First-principles data

| compound | symmetry | functional | result | experiment |
|---|---|---|---|---|
| CaGe | Cmcm | r2SCAN meta-GGA | density ρ 3.80 g cm⁻³; cohesive energy 3.74 eV per atom; DOS(E_F) 0.338 per eV per atom | - |
| Fe3AlSi2 | P4/mmm | r2SCAN meta-GGA | density ρ 6.60 g cm⁻³; energy relative to competing phases 18 meV per atom; cohesive energy 4.76 eV per atom; DOS(E_F) 0.52 per eV per atom | - |
| Ti2Nb3O7(PO4)3 | P2/c | r2SCAN meta-GGA | density ρ 4.08 g cm⁻³; energy relative to competing phases 64 meV per atom; cohesive energy 6.21 eV per atom | - |
| AlZrF7 | Cmme | r2SCAN meta-GGA | density ρ 4.07 g cm⁻³; cohesive energy 5.64 eV per atom | - |
| Pt10Au3Zn3 | Pmma | r2SCAN meta-GGA | density ρ 18.52 g cm⁻³; energy relative to competing phases 22 meV per atom; cohesive energy 4.72 eV per atom; DOS(E_F) 0.75 per eV per atom | - |
| TlErTe2 | R-3m | r2SCAN+rVV10 | density ρ 7.78 g cm⁻³; energy relative to competing phases -51 meV per atom | density 7.58 g/cm³ (α-NaFeO2 type, X-ray density) |
| K2Hg3C22 | Cmmm | r2SCAN meta-GGA | density ρ 4.20 g cm⁻³; energy relative to competing phases 37 meV per atom; cohesive energy 6.34 eV per atom; DOS(E_F) 0.19 per eV per atom | - |
| LiSrAs | P-6m2 | r2SCAN meta-GGA | density ρ 3.92 g cm⁻³; energy relative to competing phases 37 meV per atom; cohesive energy 3.25 eV per atom | - |
| SrRu4O12 | P2/m | r2SCAN meta-GGA | density ρ 4.61 g cm⁻³; energy relative to competing phases 99 meV per atom; cohesive energy 4.80 eV per atom | - |
| Cu2Cd2Zn2GeS7 | Imm2 | r2SCAN meta-GGA | density ρ 4.50 g cm⁻³; energy relative to competing phases 47 meV per atom; cohesive energy 3.32 eV per atom | - |
| Zr2As | P4/nmm | r2SCAN+rVV10 | density ρ 7.25 g cm⁻³; cohesive energy 6.02 eV per atom; DOS(E_F) 0.469 per eV per atom | - |
| ScMoN2 | P63/mmc | r2SCAN meta-GGA | density ρ 6.72 g cm⁻³; energy relative to competing phases 129 meV per atom; cohesive energy 6.03 eV per atom; DOS(E_F) 0.76 per eV per atom | - |